With LDA, we obtain for the (101) surface of Sc6C2Bi3 (space group No. 139) (t_film = 8.7 Å) (remark: doubtful: it includes the strain energy of another functional's geometry) a surface energy of 1.14 J m⁻².
Calculations on the (100) surface of In4AlAs2Sb3 (space group No. 44) (t_film = 4.4 Å) with PET-MAD-S 1.6 (machine-learned potential) yield a surface energy of 0.45 J m⁻².
With PET-OMat-S (machine-learned potential), we obtain for the (100) surface of BaAu3Si (space group No. 107) (t_film = 9.3 Å) a surface energy of 0.56 J m⁻².
Calculations on the (001) surface of monoclinic CoGeO3 (t_film = 9.9 Å) with HSE06 yield a surface energy of 1.14 J m⁻².
Calculations on the (101) surface of BaSc4Al5 (space group No. 123) (t_film = 13.6 Å) with HSE06 (remark: doubtful: it includes the strain energy of another functional's geometry) yield a surface energy of 1.22 J m⁻².
Calculations on the (110) surface of HfNbMnCo (space group No. 216) (t_film = 4.3 Å) with PBEsol yield a surface energy of 2.20 J m⁻².
With vdW-DF3-opt1, we obtain for the (010) surface of CsBF4 (space group No. 62) (t_film = 8.7 Å) (remark: doubtful: it includes the strain energy of another functional's geometry) a surface energy of 0.23 J m⁻².
Calculations on the (101) surface of Ru4FeIr4 (space group No. 139) (t_film = 13.6 Å) with PET-OMat-S (machine-learned potential) yield a surface energy of 3.01 J m⁻².